Calculated properties

With r2SCAN+rVV10, we obtain for I7 Nb3 Te1 (P3m1, No. 156) (gap: G0W0, wavelength: 1064, thickness: 500) a calculated Kane parameter Ep for the transition across the lowest direct bandgap of 0.06 eV.
Calculations on Ba1 F4 O2 U1 (I-4, No. 82) with r²SCAN yield a calculated Kane parameter Ep for the transition across the lowest direct bandgap of 0.00 eV.
With r2SCAN+rVV10, we obtain for Be4 I5 Sb1 (Pmm2, No. 25) a calculated Kane parameter Ep for the transition across the lowest direct bandgap of 0.00 eV.
With r²SCAN, we obtain for Bi1 Ca2 H2 Na1 (Cmcm, No. 63) a calculated Kane parameter Ep for the transition across the lowest direct bandgap of 0.00 eV and a calculated absorption onset relative to the band gap of 0.18 eV.
Calculations on InOBr (Pmmn) with r2SCAN+rVV10 yield a calculated Kane parameter Ep for the transition across the lowest direct bandgap of 2.37 eV.
Calculations on LiAgNb2O6 (Cc) (gap: HSE06, wavelength: 1310, thickness: 500) with r2SCAN+rVV10 yield a calculated Kane parameter Ep for the transition across the lowest direct bandgap of 0.16 eV.
Calculations on Ba2 Mo1 O6 Zn1 (Fm-3m, No. 225) with r²SCAN yield a calculated Kane parameter Ep for the transition across the lowest direct bandgap of 0.00 eV.
With r²SCAN, we obtain for Cl1 I1 O2 Sb2 (P-1, No. 2) a calculated Kane parameter Ep for the transition across the lowest direct bandgap of 2.88 eV.
Calculations on CsTl(NO3)2 (Pmm2) (gap: HSE06, wavelength: 589, thickness: 500) with r²SCAN yield a calculated Kane parameter Ep for the transition across the lowest direct bandgap of 0.00 eV.
With PBE, we obtain for F1 Ga1 S1 (P-6m2, No. 187) (gap: HSE06, wavelength: 589, thickness: 500) a calculated Kane parameter Ep for the transition across the lowest direct bandgap of 0.40 eV.
With r2SCAN+rVV10, we obtain for Se2 Th1 (Pnma, No. 62) a calculated Kane parameter Ep for the transition across the lowest direct bandgap of 0.00 eV.
Calculations on Nb2 O7 Ti1 (Cm, No. 8) with r²SCAN yield a calculated Kane parameter Ep for the transition across the lowest direct bandgap of 0.11 eV.
With r2SCAN+rVV10, we obtain for K3 Se4 Ta1 (Pnma, No. 62) a calculated Kane parameter Ep for the transition across the lowest direct bandgap of 0.00 eV.
With r2SCAN+rVV10, we obtain for Sn2P2S6 (R-3) a calculated Kane parameter Ep for the transition across the lowest direct bandgap of 0.40 eV and a calculated absorption onset relative to the band gap of 0.42 eV.
With r²SCAN, we obtain for Hg1 S1 Sr1 Te1 (Cmc2_1, No. 36) a calculated Kane parameter Ep for the transition across the lowest direct bandgap of 2.74 eV and a calculated absorption onset relative to the band gap of 0.03 eV.
With r2SCAN+rVV10, we obtain for Cd2 Cl2 P1 (P2_1/c, No. 14) a calculated Kane parameter Ep for the transition across the lowest direct bandgap of 0.00 eV.
With r2SCAN+rVV10, we obtain for O5 Te1 W1 (P2_1, No. 4) (gap: HSE06, wavelength: 589, thickness: 500) a calculated Kane parameter Ep for the transition across the lowest direct bandgap of 0.09 eV.
With r²SCAN, we obtain for Zn4Al4Mo3O16 (P63mc) a calculated Kane parameter Ep for the transition across the lowest direct bandgap of 0.00 eV.
Calculations on Ba5 Hf3 O15 Sb2 (Cmcm, No. 63) with r²SCAN yield a calculated Kane parameter Ep for the transition across the lowest direct bandgap of 0.01 eV.
Calculations on K4NbSe4F (P-43m) with r²SCAN yield a calculated Kane parameter Ep for the transition across the lowest direct bandgap of 1.02 eV.
Calculations on As2 Ba2 Zn1 (Ibam, No. 72) with r2SCAN+rVV10 yield a calculated Kane parameter Ep for the transition across the lowest direct bandgap of 1.02 eV.
Calculations on Cs1 P1 Sn1 (P3m1, No. 156) (gap: HSE06, wavelength: 589, thickness: 500) with r²SCAN yield a calculated Kane parameter Ep for the transition across the lowest direct bandgap of 1.10 eV.
Calculations on K2 P6 Sr1 (P6/mmm, No. 191) with r2SCAN+rVV10 yield a calculated Kane parameter Ep for the transition across the lowest direct bandgap of 0.01 eV.
With r2SCAN+rVV10, we obtain for As1 Cs1 In1 Lu1 Te2 (Cmcm, No. 63) a calculated Kane parameter Ep for the transition across the lowest direct bandgap of 0.30 eV and a calculated absorption onset relative to the band gap of 0.69 eV.